lithium tantalate (LiTaO3) (Cmcm, no. 63)
functional: HSE06@PBE
calculated minimum vertical band gap: 5.602 eV
measured: LiTaO3 (R3c): smallest direct gap 4.9 eV (298 K)

strontium titanium tin oxide Sr2TiSnO6 (I4/m, no. 87)
functional: mBJ
calculated minimum vertical band gap: 3.442 eV

Ga4Al3PAs6 (R3m), at 1.5 GPa
functional: SCAN
calculated minimum vertical band gap: 1.179 eV

baddeleyite-type titanium dioxide, +1.6% biaxial strain in the (001) plane, other dimensions held
functional: PBEsol
calculated minimum vertical band gap: 2.299 eV
measured: unstrained TiO2 (anatase, I41/amd): smallest direct gap 3.5 eV